Simulation summary

## P21/c monoclinic phase of HfO$_2$ with Lu dopants on 6.25% of cation sites and Nb co-dopants on 6.25%, fully relaxed Hf$_{28}$Lu$_2$Nb$_2$O$_{64}$ supercell, one special quasi-random structure
r²SCAN results
remark: not checked against measurements
mean optical permittivity: 4.64

## polar o-phase HfO$_2$ with Ce replacing 12.5% of the cations plane by plane, in adjacent cation planes normal to its b axis, no applied stress or strain, modeled with a Hf$_{28}$Ce$_4$O$_{64}$ cell
HSE06 results
remark: not checked against measurements
mean optical permittivity: 4.57

## polar orthorhombic (Pca21) HfO2 with Si on 3.12% of the cation sites and Ti on 3.12% of the cation sites, stress-free, one quasi-random Hf30SiTiO64 cell
HSE06 results
remark: not checked against measurements
mean optical permittivity: 4.42

## Sn-doped t-Hf$_{0.5}$Zr$_{0.5}$O$_2$ (P42/nmc) with 6.25% cation substitution and 1.56% of O sites vacant, the vacancies left uncompensated, fully relaxed Hf$_{15}$Zr$_{15}$Sn$_2$O$_{63}$ supercell, one special quasi-random structure
GGA-PBEsol results
remark: not checked against measurements
mean optical permittivity: 5.43

## polar Pca2₁ phase of ZrO$_2$ doped with N on 6.25% of anion sites and compensated by vacancies on 3.12% of O sites, no applied stress or strain, modeled with a Zr$_{32}$O$_{58}$N$_4$ cell
HSE06 results
remark: not checked against measurements; the polar phase is strongly distorted; a more distorted form of the stress-free polar phase is lower
mean optical permittivity: 4.86

## Ge-doped t-ZrO$_2$ (P42/nmc) with 6.25% cation substitution and 3.12% of O sites vacant, the vacancies left uncompensated, fully relaxed Zr$_{30}$Ge$_2$O$_{62}$ supercell, one special quasi-random structure
LDA results
remark: not checked against measurements
mean optical permittivity: 5.70

## P21/c monoclinic phase of Hf$_{0.5}$Zr$_{0.5}$O$_2$ with Al dopants on 12.5% of cation sites and W co-dopants on 6.25%, fully relaxed Hf$_{13}$Zr$_{13}$Al$_4$W$_2$O$_{64}$ supercell, one special quasi-random structure
GGA-PBEsol results
remark: not checked against measurements
mean optical permittivity: 5.09

## tetragonal (P42/nmc) HfO2 with La on 6.25% of the cation sites, Ce on 3.12% of the cation sites and compensating vacancies on 1.56% of the O sites, stress-free, one quasi-random Hf29La2CeO63 cell
r2SCAN+rVV10 results
remark: not checked against measurements; the tetragonal cell is distorted, and is tetragonal only on average
mean optical permittivity: 4.82

## gadolinium-doped tetragonal HfO$_2$ (space group P42/nmc) with Gd on 6.25% of its cation sites and compensating vacancies on 1.56% of its O sites, ε$_{xx}$ = ε$_{yy}$ = -3% referred to the polar phase's (111) plane, this phase's own lowest-energy orientation, one SQS realization, Hf$_{30}$Gd$_2$O$_{63}$
r²SCAN results
remark: not checked against measurements; the tetragonal cell is distorted, and is tetragonal only on average
mean optical permittivity: 4.53

## tetragonal (P42/nmc) HfO2 with Co on 9.38% of the cation sites and compensating vacancies on 4.69% of the O sites, stress-free, one quasi-random Hf29Co3O61 cell
r²SCAN results
remark: not checked against measurements; the tetragonal cell is distorted, and is tetragonal only on average
mean optical permittivity: 4.69

## monoclinic (P21/c) HfO2, stress-free
GGA-PBEsol results
remark: not checked against measurements
mean optical permittivity: 4.95

## tetragonal (P42/nmc) HfO2 with Al on 3.12% of the cation sites and Nb on 3.12% of the cation sites, stress-free, one quasi-random Hf30AlNbO64 cell
HSE06 results
remark: not checked against measurements; the tetragonal cell is distorted, and is tetragonal only on average; the cell is held, and may deform if free
mean optical permittivity: 4.34